ZrCoH3 in Cmcm, no. 63
functional: rev-vdW-DF2
atomic volume: 7.8 Å3/atom

Ga3AlIn2N6 in P31m
functional: PET-OMat-S (machine-learned potential)
atomic volume: 12.9 Å3/atom